| formula | system | functional | remark | log10 of the ratio of the uptake rate on Ru(0001) to that on Ta2O5 at 150 °C |
|---|---|---|---|---|
| bare Ru(0001) versus amorphous Ta2O5 with 4.7 OH per nm² | initial uptake of tricarbonyl(trimethylenemethane)ruthenium after the inhibitor bis(dimethylamino)dimethylsilane (100 Pa; a full layer wherever it stays), precursor at 10 Pa | transition-state theory on rev-vdW-DF2//r2SCAN+rVV10 (no better than guessing on published processes) | this method missed its lab check on sticking probabilities; first steps on ideal surfaces, not a film's selectivity; one patch of a glass that a learned potential made; the slab has a lower form; this approach missed its lab check on selectivity; uptake on Ru(0001) may be too high | 10.0 |